First-principles data

Formula	Symmetry	Case	Method	Remark	Result
(110) tetragonal Al₄CuIr₅ surface	No. 123	slab thickness = 4.2 Å	DFT-r2SCAN	-	workfunction 5.0 eV
BaSr3S4	P4/mmm	(110) surface, 6.1 Å film	PET-MAD-S 1.6+D3(BJ) (machine-learned potential)	-	surface energy σ 0.5 J/m²
CaSiF6	Fm-3m	-	DFT-r2SCAN	-	lattice parameter a 7.867 Å
monoclinic ordered GaP₀.₄As₀.₄Sb₀.₂	No. 8	-	PET-OMAD-S (machine-learned potential)	-	heat of formation -0.3 eV atom⁻¹
rhombohedral Al₆Ge₅	No. 167	Se replacing Ge (4-fold site), 1 out of 30	r²SCAN+D3(BJ)	-	calculated widest band gap in the vicinity of the Fermi level 0.227 eV; calculated ε(lowest unoccupied) − ε(highest occupied) 0.000 eV
La2BiSbTe2	P-4m2	neutral Te interstitial, 24-atom cell	DFT-r2SCAN	-	largest atomic shift in the host crystal 1.012 Å
2H-TaSe₂	-	-	DFT-r2SCAN	doubtful: a reported test of magnetic order or of stability may not show what is said of it	average DOS within approximately ±0.4 eV of the Fermi level 0.625 states/eV per atom
Ni3AgAl4	R3m	-	EAM (force field)	without LO-TO splitting	highest-frequency Γ mode without LO–TO splitting 291 cm⁻¹